Simulation summary

1. tetragonal Mg3Pd2Te (I4/mmm): r2SCAN magnetic moment 0.0 Bohr magnetons per atom
2. monoclinic Mn5Al8 (C2/m): r2SCAN site magnetic moment (max.) 2.95 μB, saturation magnetisation μ_0M_s 0.00 T, absolute value of the spin polarization at E_F 0.00 %, E(lowest non-FM order) − E(FM) -64 meV per magnetic atom
3. tetragonal Zr2GeSiSe2 (P-4m2): r2SCAN V/N 19 A^3/atom
4. triclinic BiCuBr4 (P-1): r2SCAN magnetic moment 0.0 Bohr magnetons per atom
5. monoclinic Ti12O23 (C2/m): r2SCAN (remark: the magnetic order is undecided) site magnetic moment (max.) 0.30 μB, saturation magnetisation μ_0M_s 0.04 T, absolute value of the spin polarization at E_F 38 %, E(lowest non-FM order) − E(FM) -1 meV per magnetic atom
6. rhombohedral ZnMnO3 (R-3): r2SCAN (remark: the magnetic order is undecided) site magnetic moment (max.) 2.52 μB, saturation magnetisation μ_0M_s 0.72 T, E(lowest non-FM order) − E(FM) 0.0 meV per magnetic atom
7. Ti3Mo4 (R-3m): r2SCAN average vacancy-set energy 2.23 eV
8. orthorhombic TbIrGa (Pnma): r2SCAN (remark: 4f moments left out) magnetic moment 0.0 Bohr magnetons per atom
9. rhombohedral Na3Lu4YAg2O10 (R-3m): r2SCAN calculated band-gap energy 3.1 eV
10. monoclinic Co3Ni3Pt8 (C2/m): r2SCAN density 16.61 g/cc, formation energy ΔE_cp relative to the most competing phases 47 meV per atom, atomization energy per atom 5.35 eV/atom, density of states at the Fermi level 0.79 per eV per atom
11. orthorhombic ThAs2 (Pnma), (210) facet: r2SCAN adsorption energy of intact NH3 (r²SCAN) -1.10 eV
12. tetragonal CoIr6Al (P4/mmm): r2SCAN density 18.64 g/cc, formation energy ΔE_cp relative to the most competing phases 84 meV per atom, atomization energy per atom 6.56 eV/atom, density of states at the Fermi level 0.85 per eV per atom
13. cubic TcAs2 (Im-3m): r2SCAN+rVV10 rigidity modulus 103 GPa, E 256 GPa
14. cubic RbBaZnIO6 (F-43m): r2SCAN E_form -1.5 eV/atom
15. monoclinic TaMo2O8 (Cm): r2SCAN+U+rVV10 magnetic moment 0.0 Bohr magnetons per atom
16. orthorhombic NdAsSe (Pnma): r2SCAN+rVV10 (remark: 4f moments left out) magnetic moment 0.0 Bohr magnetons per atom